formula, symmetry, case, theory, remark, density of states within about 0.2 eV of the Fermi energy [states/eV per atom]
fcc Rh(111) surface, -, 8.7 Å film, PBEsol, -, 1.583
β-PbLi(110) surface, Pm-3m, 7.4 Å film, PBE, -, 0.428
B20 NiSi(001) surface, P2₁3, 8.9 Å film, r²SCAN, -, 0.279
NbTaCN(11-20) surface, R3m, 9.5 Å film, r²SCAN, -, 0.436
WP (tungsten phosphide), -, "film with its surfaces parallel to the (100) planes, about 8 Å thick", PBEsol, -, 0.542
Ta2W2CN3, Imm2, -, PBEsol, -, 0.260
intermetallic MgCd₃(111) surface, Pm-3m, 7.7 Å film, PBE, -, 0.530
CoPd3, Pm-3m, "(111) surface, 8.9 Å film", AM05, doubtful, 1.707